crystal  case  functional  remark  result
a free-standing (100) film of 6 cation layers cut from monoclinic (P21/c) ZrO2  with 1 H2O taken up on each face per 28 Å² cell  r2SCAN+rVV10  this method missed its lab check  surface energy (mean of both faces, relative to the crystal and free H2O at 0 K) 0.87 J/m2; energy change from the bare film (per H2O taken up, negative if favorable) -1.876 eV
t-Hf0.5Zr0.5O2 (001) slab in vacuum (P42/nmc, 7 cation layers)  Miller indices referred to a 3.6 × 3.6 × 5.2 Å cell, alternating Hf and Zr planes, clean surface  r2SCAN on r2SCAN+rVV10 geometries  not checked against measurements  surface energy (mean of both faces) 1.43 J/m2; energy relative to the bulk monoclinic (P21/c) phase 439.7 meV per cation; energy of the crystal that it was cut from relative to the bulk monoclinic (P21/c) phase 113.7 meV per cation; magnitude of the difference between its faces' vacuum levels 0.01 eV
a free-standing (101) film of 8 cation layers cut from polar orthorhombic (Pca21) HfO2  polar axis c, with 1 × (Cl⁻ added on the positive face and H⁺ added on the negative face) per 36 Å² cell  LDA on r2SCAN+rVV10 geometries  not checked against measurements  surface energy (mean of both faces, relative to the crystal and free HCl at 0 K) 1.34 J/m2; energy relative to the bulk monoclinic (P21/c) phase and free HCl at 0 K 429.5 meV per cation; energy of the crystal that it was cut from relative to the bulk monoclinic (P21/c) phase 48.6 meV per cation; energy change from the bare film (per pair of charges put on the faces, taking up HCl, negative if favorable) -3.928 eV
4-cation-layer unsupported (101) slab of anatase TiO2 (space group I41/amd)  -2% in-plane biaxial strain, unpassivated  one-shot HSE06 on r2SCAN+rVV10 orbitals and geometries  not checked against measurements  surface energy (mean of both faces, relative to the equally strained crystal) 0.56 J/m2